Calculated properties

Compound; Symmetry; Case; Theory; Remark; Result
CaGe; Cmcm; -; DFT-r2SCAN; -; average formation energy E_f for a vacancy set 1.20 eV
SnGdBa35Ge15O4; Pm, No. 6; -; DFT-r2SCAN; -; E_f -0.92 eV atom⁻¹
LaNdO3; R3c; -; DFT-r2SCAN; -; "mass density 6.42 g cm⁻³; energy above the lowest-energy combination of other phases 47 meV/atom"
magnesium scandium zirconium nitride (MgSc4ZrN6); C2/m, No. 12; neutral vacancy on the N sublattice (V_{N}); DFT-r2SCAN; -; total magnetic moment difference (cell with one vacancy minus perfect cell) 0.00 μB
Hg2AgBa2RbSe2S2F2; C2/m, No. 12; -; DFT-r2SCAN; -; atomic volume 25.2 Å³/atom
lithium dihydrogen arsenate; C2, No. 5; -; r2SCAN+D4; -; "mass density 2.96 g cm⁻³; energy above the lowest-energy combination of other phases 38 meV/atom"
Rb4MgBr6; R-3c; -; DFT-HSE06; -; theoretical E_g (direct) 5.28 eV
scandium nickel boride (Sc3Ni7B2); P63/mmc, No. 194; (11-24)-oriented surface, ISPIN = 1; DFT-PBEsol; -; surface formation energy 2.23 J/m^2
niobium tungsten carbide (Nb2WC3); P-62m, No. 189; -; DFT-r2SCAN; the magnetic order is undecided; "maximum magnetic moment on an individual atom 0.09 μB; net magnetization 0.10 T; abs((N_↑ − N_↓)/(N_↑ + N_↓)) at E_F 10 %; energy by which FM order is favored over the best competing order 1 meV per magnetic atom"
nickel diiodate; P3, No. 143; -; r2SCAN+U; -; atomic volume 14.2 Å³/atom
GeSi2; C2221; -; r2SCAN+rVV10; -; "mass density 3.17 g cm⁻³; energy above the lowest-energy combination of other phases 82 meV/atom; cohesive energy 4.48 eV atom⁻¹"
ordered In0.5Al1.5O3 (10-11) surface; R3, No. 146; -; DFT-r2SCAN; -; surface formation energy 1.82 J/m^2
Dy5CrB6O18; P-3, No. 147; -; DFT-r2SCAN; -; E_f -3.22 eV atom⁻¹
Nb3CN4; P42/n, No. 86; -; DFT-r2SCAN; -; "mass density 5.38 g cm⁻³; energy above the lowest-energy combination of other phases 581 meV/atom; cohesive energy 6.24 eV atom⁻¹; electronic DOS g(E_F) 0.22 per eV per atom"
Cs5Na13B6O18; P1, No. 1; -; DFT-r2SCAN; -; atomic volume 14.2 Å³/atom
PbGe2O6; P-31m; -; DFT-r2SCAN; -; atomic volume 10.8 Å³/atom
Ba4GeP4; P-43n, No. 218; -; DFT-HSE06; -; "theoretical E_g (direct) 1.70 eV; theoretical E_gap with SO coupling 1.67 eV"
Nb8Pb9S16F18; P-3, No. 147; -; DFT-r2SCAN; -; theoretical band-gap energy 0.00 eV
lead tin telluride (Pb7SnTe8); Fm-3m, No. 225; -; DFT-HSE06; -; theoretical E_gap with SO coupling 0.00 eV
Sc-Co-Ga compound Sc2Co3Ga; P63/mmc, No. 194; -; RPBE; −1.66 eV on another face; RPBE ΔE_ads(*N) -1.36 eV
NbAgO2F2 (131) surface; Cmmm, No. 65; -; DFT-r2SCAN; perhaps lowered by a distortion; surface formation energy 0.35 J/m^2
Ba3MgTiWO9; P63mc; -; DFT-r2SCAN; -; "shear modulus of elasticity 65 GPa; Young's modulus of elasticity 164 GPa"
N-apatite Dy5Si3O12N; -; -; DFT-PBEsol; -; E_f -3.20 eV atom⁻¹
ordered NbHg0.5Zn2.5; P4/mmm, No. 123; -; DFT-HSE06; -; theoretical band-gap energy 0.00 eV
parawollastonite (monocalcium silicate); P21/c, No. 14; -; DFT-r2SCAN; -; "hole polaron level depth (ε_pol − E_VBM) 2.63 eV; E_ST (hole) 1.19 eV"
Ni16CoSi7O32; Cm; -; r2SCAN+U; -; atomic volume 10.2 Å³/atom
NaLiCd2Al2F12; P321; -; r2SCAN+rVV10; -; incompressibility 76 GPa
hafnium zirconium mercury carbide (Hf2Zr2Hg2C3); P-3m1, No. 164; (0001)-oriented surface; DFT-PBEsol; -; surface formation energy 1.02 J/m^2
La4Pt6O19; Pn-3; (110) surface; DFT-r2SCAN; -; surface formation energy 1.26 J/m^2
Mg10Hg2B18O39; Cm; -; DFT-HSE06; -; theoretical band-gap energy 4.97 eV
Mn5Ge4O18; C2/m, No. 12; -; DFT-r2SCAN; -; atomic volume 9.4 Å³/atom
WScSrBaO5N; Imm2, No. 44; -; DFT-r2SCAN; -; E_f -2.89 eV atom⁻¹